{"compound": "hexagonal Na2MgSi", "space_group": "P6_3/mmc", "system": "temperature: 600, bands: hse06, carriers: holes, doping: 19", "method": "phonons at Γ and the response to a field (r2SCAN+rVV10)", "relative permittivity ε_r (static, AMSET input)": 19.4, "effective polar phonon energy [meV]": 31}
{"compound": "Mg2HgZnSe4", "space_group": "I-42m", "method": "r2SCAN+rVV10", "V/N [Å^3/atom]": 25.7}
{"compound": "trigonal Ba3Sc2IrO9", "space_group": "P-3m1", "method": "hybrid DFT (HSE06)", "calculated band-gap energy [eV]": 1.30}
{"compound": "TmAgSe2", "space_group": "P-3m1", "system": "carriers: holes", "method": "a thermal average over PBEsol's bands (fitted to HSE06's)", "hole conductivity effective mass (HSE06 bands) [m₀]": 0.437}
{"compound": "cubic PtIn", "space_group": "Pm-3m", "method": "r2SCAN+rVV10", "B_0 [GPa]": 169}
{"compound": "cubic Sc3Cu3Sb4", "space_group": "I-43d", "method": "DFT (r2SCAN)", "shear elastic modulus [GPa]": 47, "E-modulus [GPa]": 120}
{"compound": "monoclinic Mg2Ti5N7", "space_group": "C2/m", "method": "r2SCAN, for the best-conducting or the mean polarisation", "E_pl of the lowest plasmon mode (best-conducting or average polarization) [eV]": 1.86}
{"compound": "monoclinic K2AgAuS2", "space_group": "C2/m", "method": "r2SCANh", "remark": "without LO-TO splitting", "maximum zone-center phonon frequency (no LO-TO splitting) [cm⁻¹]": 338}
{"compound": "tetragonal Ti6Os5Cd", "space_group": "P4/mmm", "method": "DFT (r2SCAN)", "formation energy from the elements [eV/atom]": -0.66}
{"compound": "monoclinic LiBaV2Si4O12", "space_group": "C2/m", "method": "r2SCAN+U", "shear elastic modulus [GPa]": 55, "E-modulus [GPa]": 143}
{"compound": "rhombohedral Ba2MgC6O6N6", "space_group": "R-3", "method": "hybrid DFT (HSE06)", "formation energy from the elements [eV/atom]": -1.25}
{"compound": "InGaAl5Sb5As2", "space_group": "P1", "method": "TASK", "calculated TASK band gap indirectness (E_dir − E_g) [eV]": 0.24}
{"compound": "trigonal Fe7Ru2Si9", "space_group": "P-3m1", "method": "DFT (r2SCAN)", "shear elastic modulus [GPa]": 125, "E-modulus [GPa]": 325}
{"compound": "rhombohedral Sr11O8", "space_group": "R-3m", "method": "r2SCAN+rVV10", "formation energy from the elements [eV/atom]": -2.49}
{"compound": "Ag2MgSiO4", "space_group": "I-4", "method": "DFT (r2SCAN)", "magnetic moment [Bohr magnetons per atom]": 0.00}
{"compound": "monoclinic CdIn2GeN4", "space_group": "Pc", "method": "DFT (r2SCAN)", "V/N [Å^3/atom]": 14.3}
{"compound": "monoclinic Ge5P6 (401)", "space_group": "C2/m", "method": "DFT (r2SCAN)", "remark": "may be polar", "surface formation energy [J/m²]": 0.09}
{"compound": "Na3Li8Er3O10", "space_group": "C2/c", "system": "(100) surface", "method": "DFT (r2SCAN)", "surface formation energy [J/m²]": 0.70}
{"compound": "orthorhombic MgCdSb4", "space_group": "F222", "system": "temperature: 300", "method": "Boltzmann equation in r2SCAN+rVV10", "isotropic average of the lattice thermal conductivity tensor at 300 K (Boltzmann transport, r2SCAN meta-GGA) [W/(m·K)]": 2.37, "smallest principal value of the lattice thermal conductivity tensor at 300 K from the Boltzmann transport equation with r²SCAN [W/(m·K)]": 1.68, "κ_L anisotropy (max/min) at 300 K from the r²SCAN phonon BTE": 1.73, "r2SCAN BTE mode-averaged phonon linewidth normalized by frequency at 300 K [%]": 1.53, "relative coherence contribution to the lattice thermal conductivity at 300 K (BTE, r2SCAN) [%]": 2.27}
{"compound": "chalcopyrite BeSnAs2", "method": "hybrid DFT (HSE06)", "formation energy from the elements [eV/atom]": -0.25}
{"compound": "GaAlO3", "space_group": "Pna21", "system": "(112) surface", "method": "DFT (r2SCAN)", "remark": "may be polar", "surface formation energy [J/m²]": 1.63}
{"compound": "MnBeB3", "space_group": "P2/m", "system": "(111) surface", "method": "DFT (r2SCAN)", "surface formation energy [J/m²]": 2.58}
{"compound": "rhombohedral GeSe", "space_group": "R3m", "system": "temperature: 300, bands: hse06, carriers: holes, doping: 19", "method": "r2SCAN's bands fitted to HSE06's (with spin-orbit coupling)", "input bandgap (HSE06+SOC) [eV]": 0.59}
{"compound": "tetragonal NdCuSb2 (113)", "space_group": "P4/nmm", "method": "DFT (r2SCAN)", "work function [eV]": 4.23}
{"compound": "orthorhombic MnFe2TiO6", "space_group": "Pna2_1", "method": "r2SCAN+U", "formation energy from the elements [eV/atom]": -2.21}
{"compound": "K4TeO5", "space_group": "I4", "method": "DFT (r2SCAN)", "electron density-of-states effective mass [m₀]": 0.61, "hole density-of-states effective mass [m₀]": 28.59, "minimum interband spacing to the next-higher band over near-edge electron states [eV]": 3.46, "minimum directional electron effective mass [m₀]": 0.61, "m*_e along the heaviest axis [m₀]": 0.66, "splitting between the spin-up and spin-down conduction band minima [eV]": 0.00}
{"compound": "orthorhombic K3InSb2", "space_group": "Ibam", "method": "r2SCAN+rVV10", "shear elastic modulus [GPa]": 7, "E-modulus [GPa]": 18}
{"compound": "HfTiNb4", "space_group": "P4/mmm", "method": "DFT (r2SCAN)", "V/N [Å^3/atom]": 18.6}
{"compound": "rhombohedral ScHf2TaC4", "space_group": "R-3m", "system": "start: r²SCAN", "method": "G₀W₀@r2SCAN", "inelastic lifetime τ of 2 eV electrons in the G0W0 approximation [fs]": 14.7, "λ_IMFP of electrons at an energy of 2 eV (G0W0) [nm]": 8.5, "hot-hole lifetime at 2 eV (G0W0) [fs]": 6.5, "hot-hole inelastic mean free path λ_h at 2 eV from one-shot GW [nm]": 1.7, "λ_IMFP of electrons at an energy of 5 eV (G0W0) [nm]": 2.0}
{"compound": "tetragonal Li2LaGaSe4", "space_group": "I-42m", "method": "hybrid DFT (HSE06)", "magnetic moment [Bohr magnetons per atom]": 0.00}
{"compound": "monoclinic GaSb3O6", "space_group": "P2_1", "method": "r2SCAN+rVV10", "formation energy from the elements [eV/atom]": -1.55}
{"compound": "rhombohedral HfTa2N2", "space_group": "R-3m", "method": "DFT (r2SCAN)", "crystal density [g/cm^3]": 14.92, "energy relative to competing phases [meV atom⁻¹]": 100, "cohesive energy E_c [eV/atom]": 7.66, "N(E_F) [per eV per atom]": 0.37}